Calculated properties

According to DFT-r2SCAN, a Zn atom (bonded to 4 O; 3.59 Å from the defect) at interstitial H (charge +1; as a hydroxyl; nearest metals Zn at 2.4 Å, Ga at 2.5 Å, Ga at 2.5 Å, In at 2.6 Å and In at 3.0 Å) in a-InGaZnO$_4$ (low density, 5.53 g/cc) (remark: not checked against measurements; a learned potential made the glass; without the cell's charged background, about 0.2 eV higher per unit of positive charge; with the core hole its sign may differ) has an initial-state Zn 1s binding-energy shift (relative to its element's mean in the defect-free film) of 0.06 eV and an initial-state Zn 1s binding-energy shift (relative to the same atom without the defect) of 0.09 eV.